First-principles data

crystal; case; method; nearest-neighbor Ba-Se distance (charge state +1) [angstrom]; barium displacement from the lattice site in the +1 charge state [angstrom]
zinc blende ZnSe; point defect Ba(Zn); r2SCAN; 2.91; 1.00